Simulation summary

Within DD-PBE0, oxygen vacancy (V_O) in amorphous indium gallium zinc oxide with In:Ga:Zn = 2:3:1 (174-atom sample no. 3, Fermi level at the conduction band minimum, against ½O2) (remark: a learned potential made the glass; not checked against measurements) is found to have an E_f + E_m (lowest formation energy, long-range migration barrier), q = +2 of 4.62 eV.
an O vacancy in amorphous In-Zn oxide (In:Zn = 1:2) (156-atom sample no. 3, Fermi level at the conduction band minimum, against ½O2) was studied in HSE06 (relaxed in HSE06) (remark: a learned potential made the glass; not checked against measurements), where its E_f + E_m (lowest formation energy, long-range migration barrier), q = +2 equals 2.71 eV.
interstitial H in amorphous In-Ga-Zn oxide (In:Ga:Zn = 3:1:2) (168-atom sample no. 1, Fermi level at the conduction band minimum, against ½H2) was studied in DFT-HSE06 (remark: a learned potential made the glass; the activation energy is too high, to judge by measurements), where its E_f + E_m (lowest formation energy, long-range migration barrier), q = +1 equals -0.26 eV.
Within DFT-r2SCAN, H interstitial in 4:1:1 (In:Ga:Zn) amorphous In-Ga-Zn oxide (174-atom sample no. 7, Fermi level at the conduction band minimum, against ½H2) (remark: a learned potential made the glass; the activation energy is too high, to judge by measurements; corrected for the glass's own relaxation) is found to have an E_f + E_m (lowest formation energy, long-range migration barrier), q = +1 of -0.27 eV.
Within DFT-HSE06, oxygen vacancy in low-density amorphous InGaZnO₄ (4.75 g/cm³) (168-atom sample no. 7, Fermi level at the conduction band minimum, against ½O2) (remark: a learned potential made the glass; not checked against measurements) is found to have an E_f + E_m (lowest formation energy, long-range migration barrier), q = +2 of 4.34 eV.
interstitial hydrogen in amorphous gallium zinc oxide (Ga:Zn = 5:1) (mean over samples, Fermi level at the conduction band minimum, against ½H2) was studied in DFT-r2SCAN (remark: a learned potential made the glass; the activation energy is too high, to judge by measurements), where its E_f + E_m (lowest formation energy, long-range migration barrier), q = +1 equals 0.80 eV.
Within DFT-r2SCAN, an O vacancy in amorphous In-Ga oxide (In:Ga = 3:1) (180-atom sample no. 2, Fermi level at the conduction band minimum, against ½O2) (remark: a learned potential made the glass; not checked against measurements) is found to have an E_f + E_m (lowest formation energy, long-range migration barrier), q = +2 of 2.74 eV.
interstitial hydrogen in amorphous indium gallium oxide (In:Ga = 1:2) (180-atom sample no. 2, Fermi level at the conduction band minimum, against ½H2) was studied in DFT-r2SCAN (remark: a learned potential made the glass; the activation energy is too high, to judge by measurements), where its E_f + E_m (lowest formation energy, long-range migration barrier), q = +1 equals 0.43 eV.
Within DFT-r2SCAN, oxygen vacancy (V_O) in amorphous indium gallium zinc oxide with In:Ga:Zn = 3:1:1 (168-atom sample no. 3, Fermi level at the conduction band minimum, against ½O2) (remark: a learned potential made the glass; not checked against measurements) is found to have an E_f + E_m (lowest formation energy, long-range migration barrier), q = +2 of 3.01 eV.
Within DD-PBE0, H interstitial in 4:2:3 (In:Ga:Zn) amorphous In-Ga-Zn oxide (168-atom sample no. 3, Fermi level at the conduction band minimum, against ½H2) (remark: a learned potential made the glass; the activation energy is too high, to judge by measurements; corrected for the glass's own relaxation) is found to have an E_f + E_m (lowest formation energy, long-range migration barrier), q = +1 of 0.47 eV.
Within DFT-r2SCAN, interstitial H in amorphous In-Ga oxide (In:Ga = 1:1) (180-atom sample no. 1, Fermi level at the conduction band minimum, against ½H2) (remark: a learned potential made the glass; the activation energy is too high, to judge by measurements) is found to have an E_f + E_m (lowest formation energy, long-range migration barrier), q = +1 of 0.12 eV.
oxygen vacancy (V_O) in amorphous indium gallium zinc oxide with In:Ga:Zn = 1:1:2 (mean over samples, Fermi level at the conduction band minimum, against ½O2) was studied in DFT-HSE06 (remark: a learned potential made the glass; not checked against measurements), where its E_f + E_m (lowest formation energy, long-range migration barrier), q = +2 equals 3.73 eV.
H interstitial in 5:1:6 (In:Ga:Zn) amorphous In-Ga-Zn oxide (162-atom sample no. 2, Fermi level at the conduction band minimum, against ½H2) was studied in HSE06 (relaxed in HSE06) (remark: a learned potential made the glass; the activation energy is too high, to judge by measurements), where its E_f + E_m (lowest formation energy, long-range migration barrier), q = +1 equals -0.04 eV.
Within DD-PBE0, an O vacancy in amorphous In-Ga-Zn oxide (In:Ga:Zn = 1:2:1) (171-atom sample no. 6, Fermi level at the conduction band minimum, against ½O2) (remark: a learned potential made the glass; not checked against measurements) is found to have an E_f + E_m (lowest formation energy, long-range migration barrier), q = +2 of 4.71 eV.
interstitial hydrogen in amorphous indium gallium oxide (In:Ga = 2:1) (180-atom sample no. 8, Fermi level at the conduction band minimum, against ½H2) was studied in HSE06 (relaxed in HSE06) (remark: a learned potential made the glass; the activation energy is too high, to judge by measurements), where its E_f + E_m (lowest formation energy, long-range migration barrier), q = +1 equals 0.16 eV.
H interstitial in 2:1:3 (In:Ga:Zn) amorphous In-Ga-Zn oxide (162-atom sample no. 1, Fermi level at the conduction band minimum, against ½H2) was studied in DFT-r2SCAN (remark: a learned potential made the glass; the activation energy is too high, to judge by measurements), where its E_f + E_m (lowest formation energy, long-range migration barrier), q = +1 equals -0.05 eV.
Within HSE06 (relaxed in HSE06), interstitial hydrogen in amorphous gallium zinc oxide (Ga:Zn = 1:1) (162-atom sample no. 4, Fermi level at the conduction band minimum, against ½H2) (remark: a learned potential made the glass; the activation energy is too high, to judge by measurements) is found to have an E_f + E_m (lowest formation energy, long-range migration barrier), q = +1 of 0.96 eV.
Within DD-PBE0, oxygen vacancy (V_O) in amorphous indium gallium zinc oxide with In:Ga:Zn = 1:3:2 (168-atom sample no. 3, Fermi level at the conduction band minimum, against ½O2) (remark: a learned potential made the glass; not checked against measurements; the highest saddle's energy is only estimated) is found to have an E_f + E_m (lowest formation energy, long-range migration barrier), q = +2 of 5.24 eV.
Within DFT-r2SCAN, oxygen vacancy (V_O) in amorphous indium gallium zinc oxide with In:Ga:Zn = 1:1:4 (156-atom sample no. 3, Fermi level at the conduction band minimum, against ½O2) (remark: a learned potential made the glass; not checked against measurements) is found to have an E_f + E_m (lowest formation energy, long-range migration barrier), q = +2 of 3.61 eV.
V_O defect in amorphous In-Zn oxide, In/Zn = 1/5 (150-atom sample no. 5, Fermi level at the conduction band minimum, against ½O2) was studied in HSE06 (relaxed in HSE06) (remark: a learned potential made the glass; not checked against measurements; the highest saddle's energy is only estimated), where its E_f + E_m (lowest formation energy, long-range migration barrier), q = +2 equals 3.61 eV.
interstitial H in amorphous In-Ga-Zn oxide (In:Ga:Zn = 2:1:1) (171-atom sample no. 3, Fermi level at the conduction band minimum, against ½H2) was studied in DFT-HSE06 (remark: a learned potential made the glass; the activation energy is too high, to judge by measurements), where its E_f + E_m (lowest formation energy, long-range migration barrier), q = +1 equals 0.17 eV.
Within HISS, interstitial H in amorphous In-Zn oxide (In:Zn = 1:1) (162-atom sample no. 2, Fermi level at the conduction band minimum, against ½H2) (remark: a learned potential made the glass; the activation energy is too high, to judge by measurements) is found to have an E_f + E_m (lowest formation energy, long-range migration barrier), q = +1 of 0.26 eV.
H interstitial in 3:2:1 (In:Ga:Zn) amorphous In-Ga-Zn oxide (174-atom sample no. 8, Fermi level at the conduction band minimum, against ½H2) was studied in DFT-r2SCAN (remark: a learned potential made the glass; the activation energy is too high, to judge by measurements), where its E_f + E_m (lowest formation energy, long-range migration barrier), q = +1 equals -0.04 eV.
Within DFT-HSE06, interstitial hydrogen in amorphous gallium zinc oxide (Ga:Zn = 2:1) (168-atom sample no. 2, Fermi level at the conduction band minimum, against ½H2) (remark: a learned potential made the glass; the activation energy is too high, to judge by measurements) is found to have an E_f + E_m (lowest formation energy, long-range migration barrier), q = +1 of 0.67 eV.
interstitial hydrogen in amorphous indium gallium oxide (In:Ga = 1:5) (180-atom sample no. 6, Fermi level at the conduction band minimum, against ½H2) was studied in HSE06 (relaxed in HSE06) (remark: a learned potential made the glass; the activation energy is too high, to judge by measurements), where its E_f + E_m (lowest formation energy, long-range migration barrier), q = +1 equals 0.89 eV.
Within DD-PBE0, an O vacancy in amorphous In-Ga-Zn oxide (In:Ga:Zn = 1:3:6) (154-atom sample no. 8, Fermi level at the conduction band minimum, against ½O2) (remark: a learned potential made the glass; not checked against measurements) is found to have an E_f + E_m (lowest formation energy, long-range migration barrier), q = +2 of 4.65 eV.
interstitial hydrogen in amorphous indium tungsten oxide (In:W = 14:1) (156-atom sample no. 1, Fermi level at the conduction band minimum, against ½H2) was studied in HISS (remark: a learned potential made the glass; the activation energy is too high, to judge by measurements), where its E_f + E_m (lowest formation energy, long-range migration barrier), q = +1 equals 0.22 eV.
Within DD-PBE0, V_O defect in amorphous Ga-Zn oxide, Ga/Zn = 1/5 (mean over samples, Fermi level at the conduction band minimum, against ½O2) (remark: a learned potential made the glass; not checked against measurements) is found to have an E_f + E_m (lowest formation energy, long-range migration barrier), q = +2 of 5.32 eV.
V_O defect in amorphous In-Zn oxide, In/Zn = 2/1 (168-atom sample no. 7, Fermi level at the conduction band minimum, against ½O2) was studied in HISS (remark: a learned potential made the glass; not checked against measurements; corrected for the glass's own relaxation), where its E_f + E_m (lowest formation energy, long-range migration barrier), q = +2 equals 3.70 eV.
a-In₂O₃ with interstitial H (180-atom sample no. 4, Fermi level at the conduction band minimum, against ½H2) was studied in HISS (remark: a learned potential made the glass; the activation energy is too high, to judge by measurements), where its E_f + E_m (lowest formation energy, long-range migration barrier), q = +1 equals 0.02 eV.